Simulation summary

r2SCAN run on orthorhombic Gd₅Lu₃O₁₂ in I2₁2₁2₁, No. 24 finished: formation energy = -3.76 eV atom⁻¹
r2SCAN+SOC run on LiUO2(PO4)·4H2O in P4/n finished: spin splitting ΔEVB = 0.00 meV, coefficient α of the SOC-induced valence-band spin splitting = 0.00 eV Å, conduction-electron spin splitting = 0.00 meV, spin-splitting coefficient αCB = 0.00 eV Å
r2SCAN shifted to the HSE06 gap run on Bi4ZnO9 in P2/c finished: index of refraction at 8° to the a-axis for a wavelength of 589 nm = 2.53, n (E ∥ b, λ = 589 nm) = 2.65, principal refractive index at 589 nm (axis nearly normal to the ab plane) = 2.70
r2SCAN run on Ca2La3Ru in Immm finished: ε2^inter(0.5 eV) = 75, ε2^inter(0.75 eV) = 48, ε2^inter(1 eV) = 31, ε2^inter(1.25 eV) = 23, ε2^inter(1.5 eV) = 20, ε2^inter(2 eV) = 13
r2SCAN run on rhombohedral SrCuAu₄Sn₂ in R3̄m, No. 166 finished: n(Cu 3d) per atom summed over filled states = 9.8, occupied Cu 3d band center relative to the Fermi level = -2.39 eV, n(Au 5d) per atom summed over filled states = 9.7, occupied Au 5d band center relative to the Fermi level = -4.84 eV, n(Sn 5s) per atom summed over filled states = 1.7, occupied Sn 5s band center relative to the Fermi level = -7.49 eV
r2SCAN+U run on Mn11Fe(PO4)12 in Pm finished: m(Fe) = 3.97 μ_B
r2SCAN run on orthorhombic LaAgGa in Imm2, No. 44 finished: Fermi-level DOS projected onto La 5d orbitals (per eV per La atom) = 0.77, Fermi-level DOS projected onto La 4f orbitals (per eV per La atom) = 0.067, Fermi-level DOS projected onto Ag 4d orbitals (per eV per Ag atom) = 0.036, Fermi-level DOS projected onto Ga 4s orbitals (per eV per Ga atom) = 0.016, Fermi-level DOS projected onto Ga 4p orbitals (per eV per Ga atom) = 0.25
r2SCAN+rVV10 run on FrLiMgPo2 in I-4m2 finished: V/N = 36.0 Å3/atom
r2SCAN run on orthorhombic Mg₅Pt₆Ga in Immm, No. 71 finished: ε2^inter(3 eV) = 11, ε2^inter(5 eV) = 5.5
r2SCAN run on orthorhombic BaSr₂In in Immm, No. 71 finished: average Bader volume of Ba = 39.9 Å3, average Bader volume of Sr = 40.1 Å3, average Bader volume of In = 67.3 Å3
r2SCAN run on orthorhombic VMoB₂ in Amm2, No. 38 finished: ε2^inter(3 eV) = 14, ε2^inter(5 eV) = 15
r2SCAN+rVV10 run on orthorhombic SrGdAuTe₂Se in Cmcm, No. 63, 155Gd Mössbauer effect finished: Gd IS (vs. SmPd₃ source) = 0.61 mm/s, quadrupolar coupling constant at the Gd nucleus = -1.87 mm/s, Gd-site Vzz = -4.25 ×10²¹ V/m², ηQ(Gd) = 0.46
HSE06 run on orthorhombic SrY₂Se₄ in Pnma, No. 62 finished: calculated Eg = 2.21 eV
GW (G0W0 from r2SCAN) run on CaFe2O4-type BaLa₂O₄ finished: calculated Eg^dir = 5.07 eV, VBM quasiparticle weight Z = 0.76, spectral weight of the quasiparticle peak at the CBM = 0.83, calculated energy gap including spin-orbit interaction = 4.99 eV, calculated lowest direct bandgap including spin-orbit interaction = 5.06 eV
r2SCAN+rVV10 run on rhombohedral LaMgGeBr in R3̄m, No. 166 finished: elastic shear modulus = 21.3 GPa, Young's modulus (Y) = 52.3 GPa, Poisson's coefficient ν = 0.23, volumetric mass density = 4.56 g/cm³, hydrostatic bulk modulus = 27.9 GPa, Ranganathan–Ostoja-Starzewski anisotropy index = 1.4
r2SCAN run on tetragonal Ti₅TaRh₂ in I4/mmm, No. 139 finished: Fermi-level DOS projected onto Ti 3d orbitals (per eV per Ti atom) = 0.74, Fermi-level DOS projected onto Ta 5d orbitals (per eV per Ta atom) = 1.06, Fermi-level DOS projected onto Rh 4d orbitals (per eV per Rh atom) = 0.24